Calculated properties

formula, symmetry, functional, result
InCdLiTe2Se, P1, MACE-MPA-0 (machine-learned potential), Debye temperature from elastic wave velocities 170.2 K
CoV10, C2/m, PBEsol, Debye temperature from elastic wave velocities 385.7 K
Co4W3NbGe4, Pm, SevenNet-0 (machine-learned potential), Debye temperature from elastic wave velocities 244.4 K
Ca3MgC6, Pm, PET-MAD-S 1.6 (machine-learned potential), Debye temperature from elastic wave velocities 438.1 K
Mg2Cd3SeTe4, R3m, PBEsol, Debye temperature from elastic wave velocities 171.2 K
ordered Cs2AuAs0.5P0.5, Amm2, PBEsol, Debye temperature from elastic wave velocities 103.0 K; hole conductivity effective mass (directional harmonic mean) 0.730 m_e; maximum phonon frequency at Γ (simulation cell) 296.5 cm-1
ordered Cd0.5Hg0.5In4Sb4Se, Cm, PET-OMat-S (machine-learned potential), Debye temperature from elastic wave velocities 174.8 K
Ir3Y2LaMg3, Amm2, PBEsol, Debye temperature from elastic wave velocities 255.3 K
BaMgAgGa, R3m, PBEsol, Debye temperature from elastic wave velocities 184.7 K
Mn3TiLa2B4, C222, MACE-MPA-0 (machine-learned potential), Debye temperature from elastic wave velocities 348.3 K
Zn2IrMg, I4/mmm, PBEsol, Debye temperature from elastic wave velocities 321.4 K
Zn2CaRb2S4, C2/m, SevenNet-0 (machine-learned potential), Debye temperature from elastic wave velocities 230.1 K
Pt4Ti3Si4, Immm, r2SCAN, Debye temperature from elastic wave velocities 382.8 K
Pb2AgYS4, P2/m, PBEsol, Debye temperature from elastic wave velocities 235.8 K
BaI4, P-1, PBEsol, Debye temperature from elastic wave velocities 98.06 K
ordered Ti2TaMo0.5W0.5Al8, Pm, PET-OMAD-S (machine-learned potential), Debye temperature from elastic wave velocities 467.2 K
ordered ZnS0.2Se0.4Te0.4, Cm, PBEsol, Debye temperature from elastic wave velocities 261.3 K
Al2TiSr2BaO9, P-3m1, MACE-MPA-0 (machine-learned potential), Debye temperature from elastic wave velocities 566.4 K
Sn2Ni2Sr2N, C2/m, PBEsol, Debye temperature from elastic wave velocities 253.8 K
WMo3C4, Pmn21, PBEsol, Debye temperature from elastic wave velocities 767.8 K
Mn2Fe4GeGa, Amm2, SevenNet-0 (machine-learned potential), Debye temperature from elastic wave velocities 321.1 K
Mo2CSi, P-6m2, PBEsol, Debye temperature from elastic wave velocities 645.7 K
LuRb3F6, C2/m, PBEsol, Debye temperature from elastic wave velocities 157.2 K
AuZrHf2N, P4/mmm, PET-OMat-S (machine-learned potential), Debye temperature from elastic wave velocities 305.8 K
Ti2Pt2InBi, I-42d, PBEsol, Debye temperature from elastic wave velocities 255.7 K
Pd5Ir, Amm2, PET-OMat-S (machine-learned potential), Debye temperature from elastic wave velocities 267.0 K
Ti2NbPd8, C2/m, PBEsol, Debye temperature from elastic wave velocities 361.2 K
Ga2ZnSr2, C2/m, r2SCAN, Debye temperature from elastic wave velocities 242.9 K
Ga2AgLa, Cmcm, r2SCAN, Debye temperature from elastic wave velocities 275.5 K
Cs2SiH6, P-3m1, PBEsol, Debye temperature from elastic wave velocities 231.8 K
ordered AlAs0.8Sb0.2, Imm2, MACE-MPA-0 (machine-learned potential), Debye temperature from elastic wave velocities 335.7 K
Ni2Pd4Fe3, C2/m, SevenNet-0 (machine-learned potential), Debye temperature from elastic wave velocities 273.4 K